Calculated properties

formula & space group & system & theory & remark & magnetic moment [μ_B/atom] \\
\hline
FeCo3Ga2 & P4/mmm & (101) surface, 5.4 Å film & DFT (r2SCAN) & doubtful & 1.21 \\
tetragonal FePt$_{2}$Ni & I-4m2 & - & r2SCAN+rVV10 & - & 1.19 \\
tetragonal TiCo$_{2}$Al$_{3}$(1 1 0) surface & P4/mmm & 4.0 Å film & DFT-PBEsol & doubtful & 0.06 \\
triclinic Pd$_{13}$Ni$_{2}$(1 0 0) surface & P-1 & 9.3 Å film & hybrid DFT (HSE06) & - & 0.49 \\
La3Cu2Sn2 & Immm & (100) surface, 8.8 Å film & DFT-PBEsol & - & 0.07 \\
tetragonal PrAgSb$_{2}$(1 0 0) surface & P4/nmm & 4.3 Å film & DFT-PBEsol & - & 0.58 \\
tetragonal CaMnFeSi$_{2}$(1 0 0) surface & I-4m2 & 7.7 Å film & HISS & - & 1.22 \\
tetragonal GdPtSi(1 1 0) surface & I4$_{1}$md & 4.3 Å film & hybrid DFT (HSE06) & - & 2.50 \\